LAU-type SiO2 at 335 K and 0.8 bar, 20% Xe in Kr, emptied to 0.02 bar; VASP (rev-vdW-DF2); deliverable capacity 0.645 mmol/g